First-principles data

We ran HSE06@PBE on a (100)-oriented SnSiO$_4$ surface (P$\bar{4}$2$_1$m, #113) (6.8 Å thin film) and found that its CBM depth below vacuum is 5.35 eV.